Calculations on the Sr-Cu-Zn compound SrCu2Zn9 [I41/amd] with r2SCAN yield a wavelength (dip in reflectance) of 620 nm and a reflectance (dip in reflectance) of 66 %. Calculations on the zirconium tin telluride Zr5Sn3Te [P63/mcm] with r2SCAN yield a wavelength (dip in reflectance) of 540 nm and a reflectance (dip in reflectance) of 42 %. Calculations on the Mg-Zr-Zn compound Mg2ZrZn6 [P6/mmm] with r2SCAN yield a wavelength (dip in reflectance) of 460 nm and a reflectance (dip in reflectance) of 57 %. Calculations on the Gd-Pt-Sn compound GdPt2Sn [P63/mmc] with r2SCAN yield a wavelength (dip in reflectance) of 500 nm and a reflectance (dip in reflectance) of 35 %. Calculations on the Mg-Ag-Zn compound Mg3Ag4Zn4 [I4/mmm] with r2SCAN yield a wavelength (dip in reflectance) of 640 nm and a reflectance (dip in reflectance) of 67 %. Calculations on the iridium boride IrB3 [P-6m2] with r2SCAN yield a wavelength (dip in reflectance) of 440 nm and a reflectance (dip in reflectance) of 24 %. With r2SCAN, we obtain for the Ta-V-Ga compound TaV2Ga [P4/mmm] a wavelength (dip in reflectance) of 440 nm and a reflectance (dip in reflectance) of 49 %. With r2SCAN+rVV10, we obtain for CaZnSb2 [Pnma] a wavelength (dip in reflectance) of 550 nm and a reflectance (dip in reflectance) of 37 %.